First-principles data

an adlayer of atomic I on Mo/Si-terminated tetragonal MoSi2(110), 1.25 nm² cell by r²SCAN+rVV10//rev-vdW-DF2 (remark: not checked against measurements) -> E_form per adsorbate (mean, 0.8 nm⁻², I2(g) reference) -1.86 eV, E_form per adsorbate (mean, 1.6 nm⁻², I2(g) reference) -1.85 eV, E_form per adsorbate (mean, 2.4 nm⁻², I2(g) reference) -1.84 eV, E_form per adsorbate (mean, 3.2 nm⁻², I2(g) reference) -1.85 eV, E_form per adsorbate (mean, 4.0 nm⁻², I2(g) reference) -1.85 eV, E_form per adsorbate (mean, 4.8 nm⁻², I2(g) reference) -1.85 eV
CHC overlayer on Al3Sc(111) with both Al and Sc exposed, slab cell with a surface area of 1.16 nm² by rev-vdW-DF2 (remark: not checked against measurements; lies above a mixture of thinner and denser layers in rev-vdW-DF2) -> ΔEf per adsorbate at 3.4 nm^-2 vs. CH4(g) and H2(g), mean 3.15 eV
SiF adlayer on Si-terminated C54-TiSi2(111), slab cell with a surface area of 1.36 nm² by r²SCAN+rVV10//rev-vdW-DF2 (remark: not checked against measurements) -> coverage-dependent average formation energy per adsorbate, θ = 0.7 nm⁻², relative to HF, SiH4 and H2 in the gas phase -1.14 eV, coverage-dependent average formation energy per adsorbate, θ = 8.8 nm⁻², relative to HF, SiH4 and H2 in the gas phase -1.54 eV
adlayer of atomic Ni on Ni-terminated δ-Ni2Si(100) (axes b < a < c), slab cell with a surface area of 1.05 nm² by optB88-vdW//rev-vdW-DF2 (remark: not checked against measurements) -> integral formation energy per adsorbate at 1.0 nm⁻², Ni(s) reference 0.02 eV, integral formation energy per adsorbate at 22.9 nm⁻², Ni(s) reference 0.19 eV
adlayer of MoCp on Mo(111), slab cell with a surface area of 1.55 nm² by r²SCAN+rVV10//rev-vdW-DF2 (remark: not checked against measurements) -> adlayer formation energy per adsorbate at 4.5/nm², with bulk Mo, gaseous CH4 and gaseous H2 as reference states 5.01 eV
MeCp* layer on Ir(111), slab cell with a surface area of 1.61 nm² by optB88-vdW//rev-vdW-DF2 (remark: not checked against measurements) -> ΔEf per adsorbate at 0.6 nm^-2 vs. CH4(g) and H2(g), mean 4.16 eV, ΔEf per adsorbate at 1.2 nm^-2 vs. CH4(g) and H2(g), mean 4.26 eV, ΔEf per adsorbate at 1.9 nm^-2 vs. CH4(g) and H2(g), mean 4.35 eV, ΔEf per adsorbate at 2.5 nm^-2 vs. CH4(g) and H2(g), mean 4.41 eV, ΔEf per adsorbate at 3.1 nm^-2 vs. CH4(g) and H2(g), mean 4.99 eV
an adlayer of SiCl on Co/Si-terminated CoSi2(110), 1.21 nm² cell by optB88-vdW//rev-vdW-DF2 (remark: not checked against measurements; lies above a mixture of thinner and denser layers in rev-vdW-DF2) -> coverage-dependent average formation energy per adsorbate, θ = 3.3 nm⁻², relative to SiH4, HCl and H2 in the gas phase -1.55 eV, coverage-dependent average formation energy per adsorbate, θ = 4.9 nm⁻², relative to SiH4, HCl and H2 in the gas phase -1.57 eV, coverage-dependent average formation energy per adsorbate, θ = 8.2 nm⁻², relative to SiH4, HCl and H2 in the gas phase -1.53 eV
CN* on Si-terminated IrSi(011) (axis setting b < a < c), slab cell with a surface area of 1.57 nm² by optB88-vdW//rev-vdW-DF2 (remark: not checked against measurements; the surface itself rearranges; at best metastable in rev-vdW-DF2; may be far too high, as forms that rebuild the surface were set aside) -> coverage-dependent average formation energy per adsorbate, θ = 13.3 nm⁻², relative to CH4, NH3 and H2 in the gas phase 3.23 eV